First-principles data

r2SCAN+rVV10 run on ZrInCuTe₂Se [Cmcm] finished: real relative permittivity (n² − k²) at 633 nm = 13, imaginary dielectric function ε2(633 nm) = 19
r2SCAN+rVV10 run on Ag2SnTe3 [Imm2] finished: real relative permittivity (n² − k²) at 633 nm = 7.0, imaginary dielectric function ε2(633 nm) = 5.0
DFT (r2SCAN) run on Zn₂Pd₂Mg₇ [C2/m] finished: real relative permittivity (n² − k²) at 633 nm = -18, imaginary dielectric function ε2(633 nm) = 18
DFT (r2SCAN) run on BaPdPtAl2 [P4/nmm] finished: real relative permittivity (n² − k²) at 633 nm = -9.5, imaginary dielectric function ε2(633 nm) = 13
DFT (r2SCAN) run on Rh2ZnB [R3m] finished: real relative permittivity (n² − k²) at 633 nm = -0.97, imaginary dielectric function ε2(633 nm) = 12
DFT (r2SCAN) run on Ag₃Mg₇ [C2/m] finished: real relative permittivity (n² − k²) at 633 nm = -26, imaginary dielectric function ε2(633 nm) = 17
DFT (r2SCAN) run on Ir₃Zr₇ [P6₃mc] finished: real relative permittivity (n² − k²) at 633 nm = -3.3, imaginary dielectric function ε2(633 nm) = 24
DFT (r2SCAN) run on La2ThRe2N6 [I4/mmm] finished: real relative permittivity (n² − k²) at 633 nm = 1.7, imaginary dielectric function ε2(633 nm) = 4.9
DFT (r2SCAN) run on AuAgTe₂ [P4/mmm] finished: real relative permittivity (n² − k²) at 633 nm = -3.6, imaginary dielectric function ε2(633 nm) = 4.0
DFT (r2SCAN) run on Cu₅Mg₇La [Imm2] finished: real relative permittivity (n² − k²) at 633 nm = -12, imaginary dielectric function ε2(633 nm) = 14
r2SCAN+rVV10 run on TiS₅ [Cmcm] finished: real relative permittivity (n² − k²) at 633 nm = 8.5, imaginary dielectric function ε2(633 nm) = 10
r2SCAN+U run on UEu₂F₈ [I4/mmm] finished: real relative permittivity (n² − k²) at 633 nm = 2.7, imaginary dielectric function ε2(633 nm) = 0.04